4H-SiC in P63mc, interstitial As
functional: r2SCAN
remark: the guest may have taken a host atom's site; this charge state isn't settled
d_min(As–C), q = +5: 1.91 Å
d_min(As–Si), q = +2: 2.20 Å
d_min(As–Si), q = +1: 2.19 Å
d_min(As–Si), q = 0: 2.20 Å
d_min(As–Si), q = -1: 2.17 Å

silicon carbodiimide nitride in Aea2, As at the N position, Wyckoff 8b site, 1-fold coordinated by C, mean neighbour distance 1.21 Å
functional: HSE06
remark: this charge state isn't settled
d_min(As–C), q = -2: 1.91 Å
As off-site displacement, q = -2: 0.59 Å